{"formula": "HfGa3YCa2Si2O14", "sg": "No. 5", "xc": "hybrid DFT (HSE06)", "ε_inf": 3.16, "lowest zone-centre optical mode frequency [cm⁻¹]": 68, "frequency of the highest optical mode at the Γ point (LO–TO splitting included) [cm⁻¹]": 1042}
{"formula": "ZnTa2O6", "sg": "Pbcn", "xc": "hybrid DFT (HSE06)", "ε_inf": 4.63, "lowest zone-centre optical mode frequency [cm⁻¹]": 34, "frequency of the highest optical mode at the Γ point (LO–TO splitting included) [cm⁻¹]": 907}